DFT results

DFT-r2SCAN gives rhombohedral CoNi3GeSi3 (space group R3, no. 146) a density of states within about 0.2 eV of the Fermi energy of 0.311 states/eV per atom. DFT-r2SCAN predicts that bcc Ga (space group Im-3m, no. 229) has a density of states within about 0.2 eV of the Fermi energy of 0.387 states/eV per atom, an average vF of 17.33 10⁵ m/s and an energy relative to the Pa-3 phase of 10.47 meV atom⁻¹. SCAN gives tetragonal InAl4N2As3 (space group I-4m2, no. 119) a density of states within about 0.2 eV of the Fermi energy of 0.106 states/eV per atom. DFT-PBEsol gives cubic Sc3AlO (space group Pm-3m, no. 221) (under biaxial strain of -3% in the (111) plane) a density of states within about 0.2 eV of the Fermi energy of 0.597 states/eV per atom, a ΔE vs. the undeformed cell of 23.27 meV atom⁻¹ and an average in-plane normal stress (+ tensile, − compressive) of -7.815 GPa. vdW-DF-cx predicts that monoclinic CoPtTi2Si4 (space group Pm, no. 6) (using the CoPtNi2Si4 cell parameters) has a density of states within about 0.2 eV of the Fermi energy of 0.613 states/eV per atom. DFT-PBEsol predicts that orthorhombic Pb2SnHgTe4 (space group Cmmm, no. 65) has a density of states within about 0.2 eV of the Fermi energy of 0.281 states/eV per atom. DFT-r2SCAN gives hexagonal Zr2NiSbP (space group P6_3/mmc, no. 194) (using the Zr2NiAsP cell parameters) (remark: doubtful) a density of states within about 0.2 eV of the Fermi energy of 0.345 states/eV per atom. LAK gives tetragonal YSc2InC (space group P4/mmm, no. 123) a density of states within about 0.2 eV of the Fermi energy of 0.127 states/eV per atom. DFT-r2SCAN gives Pd6FeAl2 (space group Fmmm) a density of states within about 0.2 eV of the Fermi energy of 0.522 states/eV per atom, a spin polarisation of the electronic states near the Fermi level of -40.70 % and a highest spin moment of any atom of 3.361 μB. DFT-r2SCAN gives monoclinic WCo2 (space group C2/m, no. 12) (under an applied pressure of 3 GPa) a density of states within about 0.2 eV of the Fermi energy of 0.999 states/eV per atom. TM predicts that CrAu3 (space group Pm-3m) (+1% biaxial strain in the (001) plane) has a density of states within about 0.2 eV of the Fermi energy of 0.453 states/eV per atom, an average vF of 5.148 10⁵ m/s, a spin polarisation of the electronic states near the Fermi level of 2.93 % and a highest spin moment of any atom of 3.790 μB. HSE06+D3(BJ) gives trigonal Hf3S5Te (space group P3m1, no. 156) a density of states within about 0.2 eV of the Fermi energy of 0.147 states/eV per atom. SOGGA predicts that cubic HfNi4Zn (space group F-43m, no. 216) has a density of states within about 0.2 eV of the Fermi energy of 0.682 states/eV per atom. TM predicts that tetragonal Fe6Ga2N (space group P4/mmm, no. 123) (under biaxial strain of +2.4% in the (001) plane) has a density of states within about 0.2 eV of the Fermi energy of 0.822 states/eV per atom, a spin polarisation of the electronic states near the Fermi level of -16.71 % and a highest spin moment of any atom of 2.250 μB. BEEF-vdW predicts that SrCuZnGe2 (space group I-4m2) has a density of states within about 0.2 eV of the Fermi energy of 0.244 states/eV per atom. DFT-PBEsol predicts that V3Fe4 (space group I4/mmm) (+2% biaxial strain in the (001) plane, other dimensions held) (remark: doubtful) has a density of states within about 0.2 eV of the Fermi energy of 0.594 states/eV per atom, a spin polarisation of the electronic states near the Fermi level of 0.39 %, a highest spin moment of any atom of 2.119 μB, a ΔE vs. the undeformed cell of 13.21 meV atom⁻¹ and an average in-plane normal stress (+ tensile, − compressive) of 8.725 GPa.